Computed values

amorphous InGaZnO4 (a-InGaZnO4), Zn atom (neighbours O at 1.94, 1.94, 1.95 and 1.98 Å; nearest metal Zn at 3.03 Å; 2.07 Å from the defect) at an O vacancy (charge +2; the missing O was bonded to 1 In, 1 Ga and 1 Zn; nearest metals In at 1.7 Å, Zn at 2.1 Å, Zn at 3.0 Å, Ga at 3.1 Å and Ga at 3.4 Å); DFT-r2SCAN (remark: not checked against measurements; a learned potential made the glass; includes a lasting rearrangement of the glass; without the cell's charged background, about 0.2 eV higher per unit of positive charge; with the core hole its sign may differ); initial-state contribution to the Zn 1s binding energy shift from the average over Zn atoms in the defect-free film -0.67 eV; initial-state chemical shift of the Zn 1s XPS binding energy from the same atom's defect-free value -0.47 eV